DFT results

compound  space group  method  remark  enthalpy of formation [eV atom⁻¹]  expt.
cubic Nb1 Ti1 Zn4  F-43m  MACE-MPA-0 (machine-learned potential)  -  -0.2  -
orthorhombic Pb6 S2 Se3 Te1  Amm2  DFT (r2SCAN)  -  -0.6  -
monoclinic Ba2 H7 Tc1  Cm  DFT-PBEsol  -  -0.5  -
orthorhombic antimony(III) oxide  Pccn  DFT (LDA)  doubtful: it includes the strain energy of another functional's geometry  -1.6  formation enthalpy = -1417 kJ/mol for Sb4O6 (orthorhombic, single crystal, 298 K)
orthorhombic Al1 In1 N6 Sc4  Amm2  WC  doubtful: it includes the strain energy of another functional's geometry  -1.5  -
rhombohedral Cd1 F6 Pt1  R-3  DFT (r2SCAN)  -  -1.9  -
orthorhombic Cd3 Cu1  Pmm2  hybrid DFT (HSE06)  -  0.0  -
monoclinic Ag1 Ga1 Mg1 Se3  Cm  DFT (r2SCAN)  -  -0.8  -
tetragonal Ni5 P1 Si1  P4/mmm  hybrid DFT (HSE06)  doubtful: it includes the strain energy of another functional's geometry  -0.5  -
M-LiTa3O8  -  DFT-PBEsol  -  -2.8  -
Hf2TaC3  P-3m1  DFT (r2SCAN)  -  -1.1  -
hexagonal Li1 Rh6 Si4  P-6m2  PET-MAD-S 1.6 (machine-learned potential)  -  -0.8  -
tetragonal Ca1 Nb2 Pt2  I4/mmm  hybrid DFT (HSE06)  -  -0.4  -
orthorhombic Al4 Cu2 Pt1  Cmmm  DFT-PBEsol  -  -0.5  -
rhombohedral Bi1 Cd4 P2 Rb1  R-3m  DFT-PBEsol  -  -0.1  -
trigonal S3 Se1 Ta1 W1  P3m1  rVV10  -  -0.9  -